DFT results

At the r²SCAN on HSE06 geometries level, Mg on Al's site next to N on O's site in α-Al2O3 in R-3c (charge 0, spin 1, about C1 symmetry, nucleus: Mg with 5 O at 1.90 to 2.13 Å and 1 N at 2.30 Å, part of the defect, 2.3 Å from the atom with the most spin) (remark: the isotropic part lacks core polarization) shows an isotropic ²⁵Mg hyperfine coupling a of 0.83 MHz and an axial ²⁵Mg hyperfine coupling b (A∥ = a + 2b) of -0.57 MHz.

At the r²SCAN on HSE06 geometries level, a defect pair of Si-site P and Si-site Mg in 4H-silicon carbide (4H polytype, charge +1, spin 1, on the quasi-cubic site of Si and the quasi-cubic site of Si, about C1 symmetry, nucleus: Mg with 4 C at 2.08 to 2.15 Å, part of the defect, 2.15 Å from the atom with the most spin) (remark: the isotropic part lacks core polarization) shows an isotropic ²⁵Mg hyperfine coupling a of 4.26 MHz and an axial ²⁵Mg hyperfine coupling b (A∥ = a + 2b) of 1.61 MHz.

At the r²SCAN on HSE06 geometries level, Ga on Mg's site next to interstitial H in MgO in Fm-3m (charge -1, spin 1/2, about C3v symmetry, nucleus: Mg with 6 O at 1.94 to 2.13 Å, 4.21 Å from the atom with the most spin, mean of 3 alike) (remark: this charge is never the stable one; the isotropic part lacks core polarization) shows an isotropic ²⁵Mg hyperfine coupling a of -2.78 MHz and an axial ²⁵Mg hyperfine coupling b (A∥ = a + 2b) of -0.15 MHz.

According to PBEsol on HSE06 geometries, a defect pair of B-site Mg and antisite B on the N sublattice in h-boron nitride (at the measured lattice, charge +2, spin 1/2, about Cs symmetry, nucleus: Mg with 3 N at 2.15 to 2.18 Å and 1 B at 2.28 Å, part of the defect, 2.28 Å from the atom with the most spin) (remark: the isotropic part lacks core polarization) has an isotropic ²⁵Mg hyperfine coupling a of -30.0 MHz and an axial ²⁵Mg hyperfine coupling b (A∥ = a + 2b) of -0.56 MHz.

At the r²SCAN on HSE06 geometries level, a defect pair of substitutional S and substitutional Mg in cubic carbon in Fd-3m (charge -1, spin 1/2, about Cs symmetry, nucleus: Mg with 9 C at 1.80 to 2.34 Å and 1 S at 2.12 Å, part of the defect, 2.12 Å from the atom with the most spin) (remark: this charge is never the stable one; probably depends on the cell's size; the isotropic part lacks core polarization) shows an isotropic ²⁵Mg hyperfine coupling a of 0.30 MHz and an axial ²⁵Mg hyperfine coupling b (A∥ = a + 2b) of -0.10 MHz.